Task: estimate the HSE06 result for AgCa2YSe4 (space group I4/mmm).
Answer: calculated energy gap 1.6 eV

Task: estimate the r2SCAN+rVV10 result for CsMgI3 (space group P63/mmc).
Answer: calculated energy gap 3.6 eV
In the lab, it shows a band gap of 4.8 eV (CsNiCl3 type, approximate value).